crystal  space group  case  method  result
Cd2SeTe  I-42d  (110) surface, 4.4 Å film  HSEsol  ionization potential (IP) 6.1 eV
CaV2O5  P21/m  Br substituting for O (next to 3 V), 1 in 20  BLYP  calculated ε(lowest unoccupied) − ε(highest occupied) 0.134 eV